harmonic transition-state theory on r2SCAN+rVV10//rev-vdW-DF2 gives Ti(C₂H₄)I₃(a) → TiI₃(a) + C₂H₄(a) at the Al-terminated Al₃Ti(110) surface (remark: the same calculation in rev-vdW-DF2 missed its lab check on barriers; may include the slab's own magnetism; the program warned about an electronic state) a log10 of the forward rate constant in s⁻¹ at 200 °C of 8.9, a log10 of the forward rate constant in s⁻¹ at 300 °C of 9.7, a log10 of the forward rate constant in s⁻¹ at 400 °C of 10.2 and a log10 of the site-normalized backward rate constant in s⁻¹ at unit coverages, 300 °C of 11.4. harmonic transition-state theory on RPBE//rev-vdW-DF2 predicts that the formation of HF* and Al* from AlF* and H* on Ru(0001) (remark: only an estimate, as no saddle converged) has a base-10 logarithm of the per-site forward rate constant in s⁻¹ at 200 °C and unit coverages of -13.1, a base-10 logarithm of the per-site forward rate constant in s⁻¹ at 300 °C and unit coverages of -8.3, a base-10 logarithm of the per-site forward rate constant in s⁻¹ at 400 °C and unit coverages of -4.8 and a log10 of the site-normalized backward rate constant in s⁻¹ at unit coverages, 300 °C of 13.1. harmonic transition-state theory on RPBE//rev-vdW-DF2 gives the reaction Rh(MeCp)* + H* → Rh* + MeCpH* on Rh(111) (MeCpH: 1-methylcyclopentadiene) (remark: the saddle is only one stage's, and another may be higher; DFT didn't follow the whole path) a base-10 logarithm of the per-site forward rate constant in s⁻¹ at 200 °C and unit coverages of -8.1, a base-10 logarithm of the per-site forward rate constant in s⁻¹ at 300 °C and unit coverages of -4.6, a base-10 logarithm of the per-site forward rate constant in s⁻¹ at 400 °C and unit coverages of -2.2 and a log10 of the site-normalized backward rate constant in s⁻¹ at unit coverages, 300 °C of 8.7. harmonic transition-state theory on optB88-vdW//rev-vdW-DF2 gives the dissociation of adsorbed CH₂N into adsorbed HCN and H on W(110) (remark: the same calculation in rev-vdW-DF2 missed its lab check on barriers) a log10 of the forward rate constant in s⁻¹ at 200 °C of 9.3, a log10 of the forward rate constant in s⁻¹ at 300 °C of 10.0, a log10 of the forward rate constant in s⁻¹ at 400 °C of 10.5 and a log10 of the site-normalized backward rate constant in s⁻¹ at unit coverages, 300 °C of 2.6. harmonic transition-state theory on rev-vdW-DF2 gives the reaction Mo(C6H6)2* + O* → Mo(cyclo[CCHCHCHCHCH])(C6H6)* + OH* on Mo(110) (remark: this method missed its lab check on barriers) a base-10 logarithm of the per-site forward rate constant in s⁻¹ at 200 °C and unit coverages of -0.5, a base-10 logarithm of the per-site forward rate constant in s⁻¹ at 300 °C and unit coverages of 1.8, a base-10 logarithm of the per-site forward rate constant in s⁻¹ at 400 °C and unit coverages of 3.5 and a log10 of the site-normalized backward rate constant in s⁻¹ at unit coverages, 300 °C of -19.8. harmonic transition-state theory on r2SCAN+rVV10//rev-vdW-DF2 gives the TiI₂(a) → TiI(a) + I(a) step on the C49-TiSi₂(021) slab terminated by Si (bulk cell with a < c < b) (remark: the same calculation in rev-vdW-DF2 missed its lab check on barriers) a log10 of the forward rate constant in s⁻¹ at 200 °C of 7.6, a log10 of the forward rate constant in s⁻¹ at 300 °C of 8.4, a log10 of the forward rate constant in s⁻¹ at 400 °C of 9.0 and a log10 of the site-normalized backward rate constant in s⁻¹ at unit coverages, 300 °C of 6.1. harmonic transition-state theory on optB88-vdW//rev-vdW-DF2 predicts that loss of a C atom from CCHCHCC(C)O* to the Ir(211) surface, leaving CHCHCC(C)O* + C* (remark: the same calculation in rev-vdW-DF2 missed its lab check on barriers) has a log10 of the forward rate constant in s⁻¹ at 200 °C of 0.9, a log10 of the forward rate constant in s⁻¹ at 300 °C of 3.1, a log10 of the forward rate constant in s⁻¹ at 400 °C of 4.6 and a log10 of the site-normalized backward rate constant in s⁻¹ at unit coverages, 300 °C of 2.6. harmonic transition-state theory on r2SCAN+rVV10//rev-vdW-DF2 predicts that the dissociation of adsorbed HCOOH into adsorbed COOH and H on Ni(111) (remark: the same calculation in rev-vdW-DF2 missed its lab check on barriers) has a log10 of the forward rate constant in s⁻¹ at 200 °C of 8.8, a log10 of the forward rate constant in s⁻¹ at 300 °C of 9.4, a log10 of the forward rate constant in s⁻¹ at 400 °C of 9.9, a log10 of the site-normalized backward rate constant in s⁻¹ at unit coverages, 300 °C of 4.8 and a log10 of the reactive uptake coefficient per gas-surface collision at T = 300 °C of -0.2. harmonic transition-state theory on r2SCAN+rVV10//rev-vdW-DF2 predicts that the conversion of cyclo[CH(SiCl₂)CHCHCHCH]* to cyclo[CH(SiCl)CHCHCHCH]* + Cl* over Si-terminated t-MoSi₂(112) (t = tetragonal) (remark: the same calculation in rev-vdW-DF2 missed its lab check on barriers; the surface itself rearranges) has a log10 of the forward rate constant in s⁻¹ at 200 °C of 3.0, a log10 of the forward rate constant in s⁻¹ at 300 °C of 4.7, a log10 of the forward rate constant in s⁻¹ at 400 °C of 5.9 and a log10 of the site-normalized backward rate constant in s⁻¹ at unit coverages, 300 °C of 3.9. harmonic transition-state theory on RPBE//rev-vdW-DF2 gives the reaction SiF4* → SiF3* + F* on Si-terminated MnP-type RhSi(011) (axes b < a < c) a log10 of the forward rate constant in s⁻¹ at 200 °C of 1.0, a log10 of the forward rate constant in s⁻¹ at 300 °C of 2.9, a log10 of the forward rate constant in s⁻¹ at 400 °C of 4.2, a log10 of the site-normalized backward rate constant in s⁻¹ at unit coverages, 300 °C of -2.6 and a log10 of the reactive uptake coefficient per gas-surface collision at T = 300 °C of -13.1. harmonic transition-state theory on rev-vdW-DF2 gives the dissociation of adsorbed CF₃C(O)CC(O)CF₂O into adsorbed CF₂C(O)CC(CF₃)O and O on Cu(111) (remark: this method missed its lab check on barriers) a log10 of the forward rate constant in s⁻¹ at 200 °C of -1.8, a log10 of the forward rate constant in s⁻¹ at 300 °C of 0.8, a log10 of the forward rate constant in s⁻¹ at 400 °C of 2.7 and a log10 of the site-normalized backward rate constant in s⁻¹ at unit coverages, 300 °C of 10.4. harmonic transition-state theory on RPBE//rev-vdW-DF2 predicts that SiH₂N(CH₃)₂_ad → N(CH₃)₂_ad + SiH₂_ad on ZrSi₂(021) (Si-term., c < a < b) has a log10 of the forward rate constant in s⁻¹ at 200 °C of 3.8, a log10 of the forward rate constant in s⁻¹ at 300 °C of 5.2, a log10 of the forward rate constant in s⁻¹ at 400 °C of 6.2 and a log10 of the site-normalized backward rate constant in s⁻¹ at unit coverages, 300 °C of 3.9. harmonic transition-state theory on rev-vdW-DF2 gives the reaction Al(iPr-amd)(CH3)* → Al(iPr-amd)* + CH3* on Al/Co-terminated CoAl(110) (iPr-amd: N,N'-diisopropylacetamidinate) (remark: this method missed its lab check on barriers; no saddle, as the path falls straight to the products) a log10 of the forward rate constant in s⁻¹ at 200 °C of 11.3, a log10 of the forward rate constant in s⁻¹ at 300 °C of 11.5, a log10 of the forward rate constant in s⁻¹ at 400 °C of 11.7 and a log10 of the site-normalized backward rate constant in s⁻¹ at unit coverages, 300 °C of 6.1. harmonic transition-state theory on rev-vdW-DF2 predicts that the bond-breaking step that turns adsorbed CH₃CCH₂N(CH₃)CH₃ into adsorbed CH₃CCHN(CH₃)CH₃ plus hydrogen adatom on Al/Ni-terminated NiAl(110) (remark: this method missed its lab check on barriers) has a log10 of the forward rate constant in s⁻¹ at 200 °C of 8.6, a log10 of the forward rate constant in s⁻¹ at 300 °C of 9.4, a log10 of the forward rate constant in s⁻¹ at 400 °C of 10.0 and a log10 of the site-normalized backward rate constant in s⁻¹ at unit coverages, 300 °C of 6.5. harmonic transition-state theory on optB88-vdW//rev-vdW-DF2 gives hydrogen loss from adsorbed Si₃H₈ (Si₃H₈* → SiH₃SiHSiH₃* + H*) on the Ni/Si-terminated NiSi(010) slab with bulk axes b < a < c (remark: the same calculation in rev-vdW-DF2 missed its lab check on barriers; an adsorbate has partly split; further bonds break past the saddle) a log10 of the forward rate constant in s⁻¹ at 200 °C of 11.3, a log10 of the forward rate constant in s⁻¹ at 300 °C of 11.6 and a log10 of the forward rate constant in s⁻¹ at 400 °C of 11.8. harmonic transition-state theory on rev-vdW-DF2 predicts that the elementary step CH₂* → CH* + H* on the Ni-terminated (100) surface of δ-Ni₂Si (axes b < a < c) (remark: this method missed its lab check on barriers) has a log10 of the forward rate constant in s⁻¹ at 200 °C of 5.1, a log10 of the forward rate constant in s⁻¹ at 300 °C of 6.5, a log10 of the forward rate constant in s⁻¹ at 400 °C of 7.5 and a log10 of the site-normalized backward rate constant in s⁻¹ at unit coverages, 300 °C of 8.1. harmonic transition-state theory on r2SCAN+rVV10//rev-vdW-DF2 predicts that the HCOOH* + Cl* → HCOO* + HCl* step on the (0001) surface of Co (remark: the same calculation in rev-vdW-DF2 missed its lab check on barriers) has a base-10 logarithm of the per-site forward rate constant in s⁻¹ at 200 °C and unit coverages of 2.7, a base-10 logarithm of the per-site forward rate constant in s⁻¹ at 300 °C and unit coverages of 4.7, a base-10 logarithm of the per-site forward rate constant in s⁻¹ at 400 °C and unit coverages of 6.2 and a log10 of the site-normalized backward rate constant in s⁻¹ at unit coverages, 300 °C of 12.8. harmonic transition-state theory on RPBE//rev-vdW-DF2 predicts that the reaction CH2N* → HCN* + H* on Si-terminated CoSi2(111) has a log10 of the forward rate constant in s⁻¹ at 200 °C of 0.4, a log10 of the forward rate constant in s⁻¹ at 300 °C of 2.6, a log10 of the forward rate constant in s⁻¹ at 400 °C of 4.1 and a log10 of the site-normalized backward rate constant in s⁻¹ at unit coverages, 300 °C of 4.7. harmonic transition-state theory on RPBE//rev-vdW-DF2 gives the reaction N(CH3)2* + NH3* → HN(CH3)2* + NH2* on N-terminated ε-TaN(10-11) a base-10 logarithm of the per-site forward rate constant in s⁻¹ at 200 °C and unit coverages of 0.6, a base-10 logarithm of the per-site forward rate constant in s⁻¹ at 300 °C and unit coverages of 2.6, a base-10 logarithm of the per-site forward rate constant in s⁻¹ at 400 °C and unit coverages of 4.0 and a log10 of the site-normalized backward rate constant in s⁻¹ at unit coverages, 300 °C of 1.1. harmonic transition-state theory on r2SCAN+rVV10//rev-vdW-DF2 predicts that the elementary step *SiH₂CH₃ → *SiHCH₃ + *H over Sc/Si-terminated ScSi(010) (lattice parameters ordered c < a < b) (remark: the same calculation in rev-vdW-DF2 missed its lab check on barriers; the program warned about an electronic state) has a log10 of the forward rate constant in s⁻¹ at 200 °C of 9.8, a log10 of the forward rate constant in s⁻¹ at 300 °C of 10.3, a log10 of the forward rate constant in s⁻¹ at 400 °C of 10.6 and a log10 of the site-normalized backward rate constant in s⁻¹ at unit coverages, 300 °C of 9.2. harmonic transition-state theory on r2SCAN+rVV10//rev-vdW-DF2 predicts that the reaction SiBr2CH3* → CH3* + SiBr2* on Si-terminated TiSi(210) (axes b < c < a) (remark: the same calculation in rev-vdW-DF2 missed its lab check on barriers) has a log10 of the forward rate constant in s⁻¹ at 200 °C of -2.8, a log10 of the forward rate constant in s⁻¹ at 300 °C of 0.0, a log10 of the forward rate constant in s⁻¹ at 400 °C of 1.9 and a log10 of the site-normalized backward rate constant in s⁻¹ at unit coverages, 300 °C of 6.7. harmonic transition-state theory on r2SCAN+rVV10//rev-vdW-DF2 gives the reaction Me-amd* → CH3CNCH3* + CH3N* on Al-terminated θ-CuAl2(001) (Me-amd: N,N'-dimethylacetamidinate) (remark: the same calculation in rev-vdW-DF2 missed its lab check on barriers) a log10 of the forward rate constant in s⁻¹ at 200 °C of 8.1, a log10 of the forward rate constant in s⁻¹ at 300 °C of 8.9, a log10 of the forward rate constant in s⁻¹ at 400 °C of 9.4 and a log10 of the site-normalized backward rate constant in s⁻¹ at unit coverages, 300 °C of 2.0. harmonic transition-state theory on rev-vdW-DF2 predicts that dissociation of adsorbed AlH(CH₃)Cl into Al(CH₃)Cl* and H* on Al-terminated RuAl(100) (remark: this method missed its lab check on barriers) has a log10 of the forward rate constant in s⁻¹ at 200 °C of 3.2, a log10 of the forward rate constant in s⁻¹ at 300 °C of 5.1, a log10 of the forward rate constant in s⁻¹ at 400 °C of 6.4, a log10 of the site-normalized backward rate constant in s⁻¹ at unit coverages, 300 °C of 11.3 and a log10 of the reactive uptake coefficient per gas-surface collision at T = 300 °C of 0.0. harmonic transition-state theory on r2SCAN+rVV10//rev-vdW-DF2 predicts that the reaction NH* + O* → OH* + N* on Al/Sc-terminated Al3Sc(111) (remark: the same calculation in rev-vdW-DF2 missed its lab check on barriers) has a base-10 logarithm of the per-site forward rate constant in s⁻¹ at 200 °C and unit coverages of -4.2, a base-10 logarithm of the per-site forward rate constant in s⁻¹ at 300 °C and unit coverages of -1.1, a base-10 logarithm of the per-site forward rate constant in s⁻¹ at 400 °C and unit coverages of 1.0 and a log10 of the site-normalized backward rate constant in s⁻¹ at unit coverages, 300 °C of 12.9. harmonic transition-state theory on optB88-vdW//rev-vdW-DF2 gives dissociation of adsorbed HCN into CH* and N* on Al-terminated Al₃Ta(110) (remark: the same calculation in rev-vdW-DF2 missed its lab check on barriers) a log10 of the forward rate constant in s⁻¹ at 200 °C of 7.6, a log10 of the forward rate constant in s⁻¹ at 300 °C of 8.6, a log10 of the forward rate constant in s⁻¹ at 400 °C of 9.4, a log10 of the site-normalized backward rate constant in s⁻¹ at unit coverages, 300 °C of 3.2 and a log10 of the reactive uptake coefficient per gas-surface collision at T = 300 °C of 0.0. harmonic transition-state theory on RPBE//rev-vdW-DF2 predicts that breakdown of CH₃NH already adsorbed on Hf/N-terminated HfN(100) into CH₃* and NH* (remark: the program warned about an electronic state) has a log10 of the forward rate constant in s⁻¹ at 200 °C of -7.6, a log10 of the forward rate constant in s⁻¹ at 300 °C of -3.8, a log10 of the forward rate constant in s⁻¹ at 400 °C of -1.2 and a log10 of the site-normalized backward rate constant in s⁻¹ at unit coverages, 300 °C of -10.1. harmonic transition-state theory on optB88-vdW//rev-vdW-DF2 gives the surface reaction Al(CH₃)₃Cl* + Rh(CO)₂* ⟶ Al(CH₃)₂Cl* + Rh(CH₃)(CO)₂* on the Al/Rh-terminated RhAl(110) slab (remark: the same calculation in rev-vdW-DF2 missed its lab check on barriers; a pose with a barely broken bond is lower) a base-10 logarithm of the per-site forward rate constant in s⁻¹ at 200 °C and unit coverages of 7.5, a base-10 logarithm of the per-site forward rate constant in s⁻¹ at 300 °C and unit coverages of 8.6 and a base-10 logarithm of the per-site forward rate constant in s⁻¹ at 400 °C and unit coverages of 9.4. harmonic transition-state theory on r2SCAN+rVV10//rev-vdW-DF2 gives *NH₂ → *NH + *H on t-WSi₂(112) (tetragonal phase, Si-terminated) (remark: the same calculation in rev-vdW-DF2 missed its lab check on barriers; the surface itself rearranges) a log10 of the forward rate constant in s⁻¹ at 200 °C of -4.6, a log10 of the forward rate constant in s⁻¹ at 300 °C of -1.7, a log10 of the forward rate constant in s⁻¹ at 400 °C of 0.3 and a log10 of the site-normalized backward rate constant in s⁻¹ at unit coverages, 300 °C of -1.9. harmonic transition-state theory on r2SCAN+rVV10//rev-vdW-DF2 gives HI* + O* → OH* + I* on TaSi₂ (101̄2), Si-terminated surface (remark: the same calculation in rev-vdW-DF2 missed its lab check on barriers; the surface itself rearranges) a base-10 logarithm of the per-site forward rate constant in s⁻¹ at 200 °C and unit coverages of 11.5, a base-10 logarithm of the per-site forward rate constant in s⁻¹ at 300 °C and unit coverages of 11.7, a base-10 logarithm of the per-site forward rate constant in s⁻¹ at 400 °C and unit coverages of 11.8 and a log10 of the site-normalized backward rate constant in s⁻¹ at unit coverages, 300 °C of 3.7.